Simulation summary

perovskite KMgF3 [No. 221], substitutional Cs impurity at the K site, 1-in-7 replacement | PBE | calculated widest band gap in the vicinity of the Fermi level 6.965 eV | calculated gap between the highest occupied and lowest unoccupied levels 6.965 eV
orthorhombic SiSe2 [No. 72], neutral Se-on-Si antisite, 36 atoms/cell | PBEsol+D3(BJ) | calculated widest band gap in the vicinity of the Fermi level 1.263 eV | calculated gap between the highest occupied and lowest unoccupied levels 1.263 eV; vs expt.: undoped SiSe2 (phase not stated): band gap 2.4 eV
3R graphite (C), neutral interstitial O atom, 32 atoms/cell | rev-vdW-DF2 | calculated widest band gap in the vicinity of the Fermi level 0.559 eV | calculated gap between the highest occupied and lowest unoccupied levels 0.296 eV; vs expt.: undoped C (diamond II, Fd-3m): band gap 5.47 eV
wurtzite AlN [P63mc], P substituting for N, 1 in 18 | HSE06@PBE | calculated widest band gap in the vicinity of the Fermi level 4.173 eV | calculated gap between the highest occupied and lowest unoccupied levels 4.173 eV; vs expt.: undoped AlN (P63mc): band gap 6.0 eV (direct)
rhombohedral MgNiO2 [No. 166] | r2SCAN | calculated widest band gap in the vicinity of the Fermi level 2.573 eV | calculated gap between the highest occupied and lowest unoccupied levels 2.573 eV
orthorhombic SbSI [No. 62], substitutional Te impurity at the I site, x_Te = 25% | PBE+D3(BJ) | calculated widest band gap in the vicinity of the Fermi level 1.197 eV | calculated gap between the highest occupied and lowest unoccupied levels 0.000 eV; vs expt.: undoped SbSI (paraelectric, Pnma): optical gap 1.95 eV (300 K, optical absorption edge)
hexagonal InAlO3 [No. 194], neutral In vacancy, 30 atoms/cell | PBEsol | calculated widest band gap in the vicinity of the Fermi level 2.304 eV | calculated gap between the highest occupied and lowest unoccupied levels 0.000 eV
MgZnW2O8 [P2], F substituting for O (site 3 of 4), 1 in 16 | HSE06@PBE | calculated widest band gap in the vicinity of the Fermi level 3.423 eV | calculated gap between the highest occupied and lowest unoccupied levels 1.410 eV | total magnetization of the cell 1 μ_B | largest atomic spin magnetic moment 0.612 μ_B